Within DFT (PBE), FeNaNb2O6 in P4/mmm, #123 (at 10 GPa) is found to have an a of 3.908 Å, a unit-cell edge length c of 7.813 Å, a ρ of 5.019 g/cm3 and a ⟨d_NN⟩ of 2.111 Å.